Computed values

We ran r²SCAN on orthorhombic Ga2AsSeI [Pmn21] and found that its holes' distance to the next band at their edge is 0.46 eV, its electrons' least distance to the next band, among the states near their edge is 0.58 eV, its holes' least distance to the next band, among the states near their edge is 0.39 eV and its mean electron mass within the layers in r2SCAN is 0.16 mₑ.
We ran r²SCAN+rVV10 on rhombohedral thorium nitride iodide [R-3m] and found that its holes' distance to the next band at their edge is 1.09 eV, its electrons' least distance to the next band, among the states near their edge is 0.98 eV, its holes' least distance to the next band, among the states near their edge is 0.86 eV, its distance from the electrons' edge to the other spin's is 0.00 eV and its distance from the holes' edge to the other spin's is 0.00 eV.
When rhombohedral zinc indium sulfide [R3m] is calculated with r²SCAN+rVV10, the holes' distance to the next band at their edge is 0.00 eV, the electrons' least distance to the next band, among the states near their edge is 0.39 eV, the holes' least distance to the next band, among the states near their edge is 0.00 eV and the mean mass of the heavier carrier is 0.81 mₑ.
We ran r²SCAN+rVV10 on InSeCl [R3m] and found that its holes' distance to the next band at their edge is 0.00 eV, its electrons' least distance to the next band, among the states near their edge is 2.88 eV, its holes' least distance to the next band, among the states near their edge is 0.00 eV and its mean mass of the heavier carrier is 1.08 mₑ.
When NaLaTiO4 [P4/nmm] is calculated with a calculation of effective masses (r²SCAN on HSE06's structure, without spin-orbit coupling), the holes' distance to the next band at their edge is 0.49 eV, the electrons' least distance to the next band, among the states near their edge is 0.00 eV and the holes' least distance to the next band, among the states near their edge is 0.00 eV.
When alpha-hafnium nitride iodide is calculated with r²SCAN+rVV10, the holes' distance to the next band at their edge is 0.25 eV, the electrons' least distance to the next band, among the states near their edge is 1.53 eV, the holes' least distance to the next band, among the states near their edge is 0.19 eV and the mean electron mass within the layers is 0.30 mₑ.
When trigonal CaCuICl2 [P-3m1] is calculated with r²SCAN+rVV10, the holes' distance to the next band at their edge is 0.00 eV, the electrons' least distance to the next band, among the states near their edge is 0.15 eV, the holes' least distance to the next band, among the states near their edge is 0.00 eV, the distance from the electrons' edge to the other spin's is 0.00 eV and the distance from the holes' edge to the other spin's is 0.00 eV.
When monoclinic KCrSnS4 [P2/m] is calculated with r²SCAN, the holes' distance to the next band at their edge is 0.18 eV, the electrons' least distance to the next band, among the states near their edge is 1.04 eV and the holes' least distance to the next band, among the states near their edge is 0.05 eV.
We ran r²SCAN+rVV10 on tetragonal Tl2FeGaSe4 [P-4m2] and found that its holes' distance to the next band at their edge is 0.16 eV, its electrons' least distance to the next band, among the states near their edge is 0.11 eV and its holes' least distance to the next band, among the states near their edge is 0.09 eV.
When CaSnAsBr3 [P3m1] is calculated with r²SCAN+rVV10, the holes' distance to the next band at their edge is 0.00 eV, the electrons' least distance to the next band, among the states near their edge is 2.34 eV, the holes' least distance to the next band, among the states near their edge is 0.00 eV and the mean electron mass within the layers is 0.12 mₑ.
When CaGa2SiO6 [P21] is calculated with r²SCAN, the holes' distance to the next band at their edge is 0.03 eV, the electrons' least distance to the next band, among the states near their edge is 1.76 eV, the holes' least distance to the next band, among the states near their edge is 0.00 eV, the distance from the electrons' edge to the other spin's is 0.00 eV and the distance from the holes' edge to the other spin's is 0.00 eV.
When orthorhombic KCaIBr2 [Cmcm] is calculated with r²SCAN+rVV10, the holes' distance to the next band at their edge is 0.16 eV, the electrons' least distance to the next band, among the states near their edge is 0.06 eV, the holes' least distance to the next band, among the states near their edge is 0.00 eV, the distance from the electrons' edge to the other spin's is 0.00 eV, the distance from the holes' edge to the other spin's is 0.00 eV and the mean mass of the heavier carrier is 1.23 mₑ.
When mackinawite (iron(II) sulfide) [P4/nmm] is calculated with r²SCAN, the holes' distance to the next band at their edge is 0.67 eV.
When triclinic Si12O23 [P1] is calculated with r²SCAN, the holes' distance to the next band at their edge is 0.68 eV, the electrons' least distance to the next band, among the states near their edge is 0.41 eV, the holes' least distance to the next band, among the states near their edge is 0.53 eV, the distance from the electrons' edge to the other spin's is 0.00 eV, the distance from the holes' edge to the other spin's is 0.00 eV and the mean mass of the heavier carrier is 9.73 mₑ.
We ran r²SCAN on SrTiN2 [P4/nmm] and found that its holes' distance to the next band at their edge is 0.00 eV, its electrons' least distance to the next band, among the states near their edge is 1.65 eV, its holes' least distance to the next band, among the states near their edge is 0.00 eV and its mean mass of the heavier carrier is 0.60 mₑ.
We ran r²SCAN+rVV10 on rhombohedral magnesium nitride chloride [R-3m] and found that its holes' distance to the next band at their edge is 0.00 eV, its electrons' least distance to the next band, among the states near their edge is 2.84 eV, its holes' least distance to the next band, among the states near their edge is 0.00 eV and its limited density-of-states mass of the electrons is 0.27 mₑ.
We ran r²SCAN+rVV10 on trigonal HfSn2SeS5 [P3m1] and found that its holes' distance to the next band at their edge is 0.00 eV, its electrons' least distance to the next band, among the states near their edge is 0.08 eV and its holes' least distance to the next band, among the states near their edge is 0.00 eV.
We ran r²SCAN+rVV10 on trigonal magnesium indium sulfide [P-3m1] and found that its holes' distance to the next band at their edge is 0.00 eV, its electrons' least distance to the next band, among the states near their edge is 0.84 eV, its holes' least distance to the next band, among the states near their edge is 0.00 eV and its mean mass of the heavier carrier is 3.18 mₑ.
When La2MnCrO6 [C2/m] is calculated with r²SCAN, the holes' distance to the next band at their edge is 0.69 eV, the electrons' least distance to the next band, among the states near their edge is 0.89 eV and the holes' least distance to the next band, among the states near their edge is 0.49 eV.
When tetragonal Rb4BaAs2Se [I4/mcm] is calculated with r²SCAN+rVV10, the holes' distance to the next band at their edge is 0.01 eV, the electrons' least distance to the next band, among the states near their edge is 0.80 eV, the holes' least distance to the next band, among the states near their edge is 0.00 eV, the mean mass of the heavier carrier is 0.61 mₑ and the contrast between the electrons' and the holes' directions is 43.6.
We ran r²SCAN on orthorhombic TaO2I [Cmcm] and found that its holes' distance to the next band at their edge is 0.31 eV, its electrons' least distance to the next band, among the states near their edge is 0.29 eV, its holes' least distance to the next band, among the states near their edge is 0.00 eV and its mean hole mass within the layers in r2SCAN is 0.68 mₑ.
When rhombohedral Mg2SbI [R-3m] is calculated with r²SCAN+rVV10, the holes' distance to the next band at their edge is 0.00 eV and the limited density-of-states mass of the electrons is 1.81 mₑ.
We ran r²SCAN+rVV10 on trigonal Cd2SeCl2 [P3m1] and found that its holes' distance to the next band at their edge is 0.00 eV, its electrons' least distance to the next band, among the states near their edge is 2.66 eV, its holes' least distance to the next band, among the states near their edge is 0.00 eV, its distance from the electrons' edge to the other spin's is 0.00 eV, its distance from the holes' edge to the other spin's is 0.00 eV and its mean electron mass within the layers is 0.24 mₑ.
When Tl2Ti4O9 [C2/m] is calculated with r²SCAN, the holes' distance to the next band at their edge is 0.16 eV, the electrons' least distance to the next band, among the states near their edge is 0.06 eV, the holes' least distance to the next band, among the states near their edge is 0.08 eV, the distance from the electrons' edge to the other spin's is 0.00 eV and the distance from the holes' edge to the other spin's is 0.00 eV.
We ran r²SCAN on KMo2SbO8 [P-1] and found that its holes' distance to the next band at their edge is 0.72 eV, its electrons' least distance to the next band, among the states near their edge is 0.11 eV, its holes' least distance to the next band, among the states near their edge is 0.57 eV, its distance from the electrons' edge to the other spin's is 0.00 eV and its distance from the holes' edge to the other spin's is 0.00 eV.
We ran r²SCAN+rVV10 on triclinic YP12I3 [P-1] and found that its holes' distance to the next band at their edge is 0.75 eV, its electrons' least distance to the next band, among the states near their edge is 0.19 eV, its holes' least distance to the next band, among the states near their edge is 0.57 eV, its distance from the electrons' edge to the other spin's is 0.00 eV, its distance from the holes' edge to the other spin's is 0.00 eV and its mean mass of the heavier carrier is 0.32 mₑ.
We ran r²SCAN+rVV10 on trigonal GaGeSe [P-3m1] and found that its holes' distance to the next band at their edge is 0.00 eV, its electrons' least distance to the next band, among the states near their edge is 0.57 eV, its holes' least distance to the next band, among the states near their edge is 0.00 eV, its distance from the electrons' edge to the other spin's is 0.00 eV, its distance from the holes' edge to the other spin's is 0.00 eV and its mean electron mass within the layers is 0.12 mₑ.
When GeP2Br2 [P21] is calculated with r²SCAN+rVV10, the holes' distance to the next band at their edge is 1.54 eV, the electrons' least distance to the next band, among the states near their edge is 0.26 eV, the holes' least distance to the next band, among the states near their edge is 1.19 eV, the distance from the electrons' edge to the other spin's is 0.00 eV, the distance from the holes' edge to the other spin's is 0.00 eV and the mean hole mass within the layers is 0.31 mₑ.
When trigonal rubidium oxide [P-3m1] is calculated with r²SCAN, the holes' distance to the next band at their edge is 0.12 eV, the electrons' least distance to the next band, among the states near their edge is 3.61 eV, the holes' least distance to the next band, among the states near their edge is 0.03 eV and the mean electron mass within the layers in r2SCAN is 0.38 mₑ.
We ran r²SCAN on tetragonal Ca2ZnN2 [I4/mmm] and found that its holes' distance to the next band at their edge is 0.00 eV, its electrons' least distance to the next band, among the states near their edge is 2.87 eV and its holes' least distance to the next band, among the states near their edge is 0.00 eV.
When rhombohedral Mg4O3(CN2) [R-3m] is calculated with r²SCAN, the holes' distance to the next band at their edge is 0.00 eV, the electrons' least distance to the next band, among the states near their edge is 1.48 eV and the holes' least distance to the next band, among the states near their edge is 0.00 eV.
When Ba2FeNbO6 [P4/mmm] is calculated with r²SCAN, the holes' distance to the next band at their edge is 0.55 eV, the electrons' least distance to the next band, among the states near their edge is 0.22 eV and the holes' least distance to the next band, among the states near their edge is 0.46 eV.